compound  case  functional  remark  result
In-Ga-Zn oxide (amorphous, 4:2:3 metal atomic ratio)  In atom (with a share of the trapped electrons; neighbours O at 2.12, 2.15 and 2.26 Å; nearest metal Zn at 2.80 Å; 1.91 Å from the defect) at an O vacancy (charge 0; the missing O was bonded to 2 In and 2 Zn; nearest metals Zn at 1.8 Å, In at 1.9 Å, Zn at 2.1 Å, In at 2.4 Å and Ga at 3.4 Å)  HSE06 on r2SCAN geometries  such values missed their lab check, which had only other elements; a learned potential made the glass  ¹¹⁵In NQCC (C_Q) 332 MHz; electric field gradient asymmetry parameter 0.31
gaseous SiBr2(OCH3)2  -  ωB97X-D3(BJ)  -  dipole moment μ 0.03 D